- amorphous In-Zn oxide (In:Zn = 2:1), O atom (neighbours Zn at 1.90 Å (which has 4 O), Zn at 1.93 Å (4 O), Zn at 1.97 Å (3 O), Zn at 1.98 Å (4 O); 2.95 Å from the defect) at interstitial H (charge -1; as H on metal; nearest metals Zn at 1.6 Å, Zn at 1.8 Å, Zn at 2.9 Å, In at 2.9 Å and In at 3.1 Å): DFT (r2SCAN) (remark: not checked against measurements; a learned potential made the glass; usually not the lowest form at this charge; without the cell's charged background, about 0.2 eV higher per unit of positive charge; with the core hole its sign may differ) O 1s XPS binding energy shift (initial-state approximation) referenced to the mean of all O sites in the defect-free film 0.17 eV, initial-state O 1s core-level binding energy shift relative to the same atom in the defect-free structure -0.25 eV